## ScNiRhPt intermetallic (Pmmm, No. 47)
DFT (r2SCAN) results
plasma frequency: 5.02 eV
rms Fermi velocity: 4.63 ×10⁵ m/s
resistivity times mean free path: 9.83 ×10⁻¹⁶ Ω m²
lowest plasma frequency: 4.77 eV
highest plasma frequency: 5.15 eV
resistivity times mean free path along best axis: 9.58 ×10⁻¹⁶ Ω m²

## La2Rh4Ga3 (Cmce)
DFT (r2SCAN) results
plasma frequency: 2.69 eV
rms Fermi velocity: 3.60 ×10⁵ m/s
resistivity times mean free path: 25.4 ×10⁻¹⁶ Ω m²
lowest plasma frequency: 2.34 eV
highest plasma frequency: 2.91 eV
resistivity times mean free path along best axis: 22.3 ×10⁻¹⁶ Ω m²